DFT results

r2SCAN0 gives Sr2ZrO4 (space group Pbca) a computed least direct gap of 6.48 eV and a density of 5.15 g/cm³.
r2SCAN+rVV10 predicts that tetragonal SbO(PO<sub>4</sub>) (space group P4/n, #85) has a shear modulus of 104 GPa and a Young's modulus of 247 GPa.
r2SCAN meta-GGA predicts that He<sub>i</sub> in tetragonal LaCuAsO (space group P4/nmm, #129) (remark: in a cell of 16 atoms) has a binding energy of one added He atom of -1.37 eV and a volume that one added He atom takes up of 8.3 Å³.
r2SCAN+rVV10 gives monoclinic SnGe<sub>9</sub> (space group P2/c, #13) a bulk modulus of 69 GPa.